First-principles data

compound; space group; case; method; remark; result
Zr4Ti2BSb2; Amm2, No. 38; biaxially strained by +1% in the (100) plane; DFT-r2SCAN; -; "N(E) within ~0.2 eV of EF 0.379 states/eV per atom; strain energy per atom 2.715 meV/atom; average in-plane normal stress (+ tensile, − compressive) 2.152 GPa"
BaNiSe3; P63/mmc, No. 194; -; DFT-r2SCAN; -; N(E) within ~0.2 eV of EF 0.638 states/eV per atom
VO; P-62m, No. 189; -; TASK; doubtful: the run may have ended in a false, metastable or unconverged electronic or spin state; "N(E) within ~0.2 eV of EF 0.720 states/eV per atom; spin polarisation near the Fermi level 86.24 %; maximum local spin moment 1.500 μB"
RhPtNiGa; F-43m, No. 216; +2.25% equibiaxial strain in (110), other strain components zero; DFT-PBEsol; -; "N(E) within ~0.2 eV of EF 1.180 states/eV per atom; Fermi velocity averaged over the Fermi surface 1.829 10⁵ m/s; spin polarisation near the Fermi level -67.39 %; maximum local spin moment 0.604 μB; MCA energy (positive for easy-axis anisotropy) 0.005 meV/atom; MCA energy density (+ easy axis, − easy plane) 0.061 MJ/m³"
KS; P63/mmc, No. 194; input structure: wurtzite (B4); AM05; -; "N(E) within ~0.2 eV of EF 3.396 states/eV per atom; Fermi velocity averaged over the Fermi surface 0.687 10⁵ m/s"
BaSrPt2Ge6; Amm2, No. 38; -; r²SCAN+SOC; doubtful; N(E) within ~0.2 eV of EF 0.315 states/eV per atom
Ta3Ru3Pd2; Pmmm, No. 47; -; DFT (LDA); -; N(E) within ~0.2 eV of EF 0.755 states/eV per atom
Ba2Pt3CuSn4; P-4m2, No. 115; -; r²SCAN+D3(BJ)+SOC; -; N(E) within ~0.2 eV of EF 0.468 states/eV per atom